Simulation summary

1. In3 Mg2 (space group R-3m, No. 166): TM DOS within ~0.4 eV of EF 0.371 states/eV per atom
2. LaTiO3 (lanthanum titanium trioxide) (space group R-3c, No. 167), neutral interstitial helium (He_i), supercell size: 30 atoms: BEEF-vdW DOS within ~0.4 eV of EF 0.504 states/eV per atom
3. C4 Hf1 Nb1 V2 (space group R3m, No. 160), boron dopant on a carbon site (B_C) (site 8 of 8), 12.5% B doping: r²SCAN DOS within ~0.4 eV of EF 0.398 states/eV per atom
4. Au1 Ru1 Ti2 (space group P4/mmm, No. 123), hafnium dopant on a titanium site (Hf_Ti), 1/16 substitution: HSE06 DOS within ~0.4 eV of EF 0.593 states/eV per atom
5. Mo15 W1 (space group Cmmm, No. 65), neutral interstitial hydrogen (H_i), supercell size: 32 atoms: r2SCAN+SOC DOS within ~0.4 eV of EF 0.600 states/eV per atom
6. MgPt5Ga (space group P4/mmm): r²SCAN DOS within ~0.4 eV of EF 0.706 states/eV per atom
7. B6 Nb1 Ta2 (space group P-31m, No. 162), neutral vacant tantalum site (Va_Ta), supercell size: 27 atoms: LDA DOS within ~0.4 eV of EF 0.237 states/eV per atom
8. fluorite-type PtIn2, molybdenum dopant on a platinum site (Mo_Pt), 1/8 substitution: LDA (remark: doubtful) DOS within ~0.4 eV of EF 0.438 states/eV per atom
9. enargite-type Cu3SbS4: optB88-vdW DOS within ~0.4 eV of EF 0.281 states/eV per atom
10. SrCa6Mg2 (space group P4/mmm): PBEsol DOS within ~0.4 eV of EF 1.122 states/eV per atom
11. Ag5 Al10 Cd1 (space group Cm, No. 8), far configuration: SCAN DOS within ~0.4 eV of EF 0.331 states/eV per atom
12. Ga2 La1 Pd1 Rh1 (space group I-4m2, No. 119), zinc dopant on a gallium site (Zn_Ga), 1/10 substitution: HSE06 DOS within ~0.4 eV of EF 0.463 states/eV per atom